Computed values

Q: What does r²SCAN give for S at the O position (SO) in ordered Hf₀.₅Zr₀.₅O₂ (Pc) (orthorhombic (polar), (001) planes occupied alternately by Hf and Zr, defect charge +2, O site with CN = 3, C1 local symmetry)?
A: The d(S–O) at the defect is 1.696 Å and the net μ_spin is 0 μ_B.